First-principles data

When the band of the O-H stretch of OH bonded to Si (one mode per cell) at the reacting site after the step O-HfBr3* + H → O-HfBr2* + HBr (earlier: HfBr4 binds at O-H and loses Br as HBr) on α-cristobalite SiO2(101) with 4.9 single silanols per nm² (1.6 nm² cell) is calculated with r²SCAN+rVV10 (remark: the product may have lower forms), the average length of the stretching bonds is 0.961 angstrom and the axial component of the bond's Cartesian interatomic force constant is 50.0 eV/Å². We ran rev-vdW-DF2 on the band of the antisymmetric N-C stretch of CH3 bonded to N (3 modes per cell) at the reacting site after the step N-H* + Hf(NMe2)4 → N-Hf(NMe2)3* + HNMe2 on β-Si$_{3}$N$_{4}$(10$\bar{1}$0) with 4.5 NH$_{2}$/nm² and 4.5 NH/nm² (A$_{cell}$ = 1.3 nm²) (remark: the product may have lower forms) and found that its average length of the stretching bonds is 1.450 angstrom. When the band of the antisymmetric Mo-O stretch of O bonded to Mo and W (mixed with the W-O stretch of O bonded to Mo and W; one mode per cell) at the reacting site after the step MoO2Cl2 → MoO2Cl* + Cl* on adsorbate-free monoclinic WO$_{3}$(001) (A$_{cell}$ = 1.1 nm²) is calculated with r²SCAN+rVV10 (remark: the product may have lower forms), the average length of the stretching bonds is 1.814 angstrom and the axial component of the bond's Cartesian interatomic force constant is 26.3 eV/Å². We ran DFT-PBEsol on the band of the O-H stretch of hydrogen-bonded OH bonded to two Hf (the lower in wavenumber of 2 such; one mode per cell) at the reacting site before the step O-H* + O-HfCl3* → (O)2HfCl2* + HCl (earlier: HfCl4 binds at O-H and loses Cl as HCl; one surface proton had also moved) on hydroxylated m-HfO$_{2}$(001) (7.6 μ-OH per nm²) (A$_{cell}$ = 1.1 nm²) and found that its average length of the stretching bonds is 1.025 angstrom. We ran DFT-PBEsol on the band of the antisymmetric C-H stretch of CH3 bonded to N (one mode per cell) at the reacting site after the step Ge-H* + Hf(NEtMe)4 → Ge-NEtMe* + HfH(NEtMe)3 on dimerized Ge(100) slab (2×1 reconstruction, one terminal H per dimer atom) (A$_{cell}$ = 1.3 nm²) (remark: the product may have lower forms) and found that its average length of the stretching bonds is 1.105 angstrom. When the band of the Ga-O stretch of O bonded to Ga and Zn (mixed with the motion of the slab's own bonds; Zn-O stretch of O bonded to Ga and Zn; one mode per cell) at the reacting site after the step O-H* + O-ZnEt* → (O)2Zn* + C2H6 (earlier: ZnEt2 binds at O-H and loses Et as C2H6) on amorphous InGaZnO4 with 6.9 OH per nm² (1.2 nm² cell) is calculated with DFT-PBEsol (remark: one small patch, and a learned potential made the glass; the product may have lower forms), the average length of the stretching bonds is 1.826 angstrom. We ran DFT-PBEsol on the band of the C-H stretch of CH bonded to two C and Cu (4 modes per cell) at the reacting site after the step RuCp2 → Ru(C5H5)* + C5H5* on clean (111) surface of copper (A$_{cell}$ = 0.9 nm²) (remark: the product may have lower forms) and found that its average length of the stretching bonds is 1.094 angstrom. We ran r²SCAN+rVV10 on the band of the antisymmetric Ge-H stretch of GeH3 bonded to Ge (2 modes per cell) at the reacting site after the step GeH4(g) → GeH3* + H* (at two bonded surface atoms (bare Ge and bare Ge)) on otherwise H-passivated (110) surface of Si (A$_{cell}$ = 1.3 nm²) (remark: the product may have lower forms) and found that its average length of the stretching bonds is 1.528 angstrom and its axial component of the bond's Cartesian interatomic force constant is 15.8 eV/Å². We ran DFT-PBEsol on the band of the symmetric Mo-C stretch of CH2 bonded to C and three Mo (mixed with the skeletal bend at CH2 bonded to C and three Mo; skeletal bend at Mo bonded to C and 10 Mo; one mode per cell) at the reacting site before the step Et* + H* → C2H6 (earlier: C2H6 dissociates at a bond to H) on clean (110) surface of molybdenum (A$_{cell}$ = 1.1 nm²) and found that its average length of the stretching bonds is 2.256 angstrom. We ran rev-vdW-DF2 on the band of the antisymmetric C-H stretch of CH3 bonded to Si (2 modes per cell) at the reacting site after the step SiH3CH3(g) → SiH2CH3* + H* (at the two atoms of one dimer (bare Si and bare Si)) on clean Si0.5Ge0.5(001)-2×1 (2.5 nm² cell) (remark: the product may have lower forms) and found that its average length of the stretching bonds is 1.102 angstrom. We ran DFT-PBEsol on the band of the C-H stretch of CH3 bonded to Si and W (the lower in wavenumber of 2 such; 2 modes per cell) at the reacting site after the step SiMe3(NMe2) → SiMe3* + NMe2* on clean (110) surface of tungsten (A$_{cell}$ = 1.1 nm²) (remark: the product may have lower forms) and found that its average length of the stretching bonds is 1.153 angstrom. When the band of the C-C stretch of CH bonded to two C and Ru (mixed with the bend of CH bonded to two C and Ru; the 3rd highest in wavenumber of 3 such; one mode per cell) at the reacting site before the step C5H5* → C5H4* + H* (earlier: Cp is adsorbed alone) on bare Ru(0001) (1.0 nm² cell) is calculated with DFT-PBEsol, the average length of the stretching bonds is 1.470 angstrom. We ran r²SCAN+rVV10 on the band of the C-O stretch of CO bonded to Co and Ir (one mode per cell) at the reacting site after the step CoCp(CO)2 → Co(C5H5)(CO)* + CO* on clean (111) surface of iridium (A$_{cell}$ = 1.0 nm²) (remark: the product may have lower forms) and found that its average length of the stretching bonds is 1.177 angstrom and its axial component of the bond's Cartesian interatomic force constant is 79.7 eV/Å². We ran rev-vdW-DF2 on the band of the O-H stretch of OH bonded to three La (3 modes per cell) at the reacting site before the step O-H* + HfCl4 → O-HfCl3* + HCl on hydroxylated (0001) surface of hexagonal La$_{2}$O$_{3}$ with 10.0 OH groups per square nanometer (A$_{cell}$ = 1.2 nm²) (remark: one of several forms of this termination) and found that its average length of the stretching bonds is 0.971 angstrom. When the band of the antisymmetric Cu-O stretch of O bonded to three Cu and Hf (one mode per cell) at the reacting site after the step HfCl4 → HfCl3* + Cl* on Cu$_{2}$O(111) (bare) (A$_{cell}$ = 1.2 nm²) is calculated with DFT-PBEsol (remark: another termination may be more stable; the product may have lower forms), the average length of the stretching bonds is 1.857 angstrom.